{"compound": "Ga₂MgN₄Si", "space_group": "I-42m, No. 121", "method": "a calculation of effective masses (r2SCAN on HSE06's structure, without spin-orbit coupling)", "DOS effective mass of electrons m_de [mₑ]": 0.28, "DOS effective mass m_d* for holes [mₑ]": 1.90, "mean hole effective mass m_h* [mₑ]": 1.24, "minimum energy separation to the next conduction band for states near the CBM [eV]": 0.55, "effective electron mass m_n* in the direction of lowest mass [mₑ]": 0.27, "effective electron mass m_n* in the direction of largest mass [mₑ]": 0.32}
{"compound": "As₆Pt₄Sr", "space_group": "C2/c, No. 15", "system": "(010) face", "method": "DFT (r2SCAN)", "surface energy [J m⁻²]": 1.2}
{"compound": "Ca7Ag16InTe16", "space_group": "P-3m1", "method": "HSEsol", "max. atomic moment [μ_B]": 0.12, "saturation magnetization [T]": 0.01}
{"compound": "Ba16Al31BO64", "space_group": "P1", "method": "DFT (r2SCAN)", "ρ_calc [g cm⁻³]": 4.10, "signed distance to the hull of all other phases (positive above) [meV/atom]": 5, "energy of cohesion [eV per atom]": 6.27}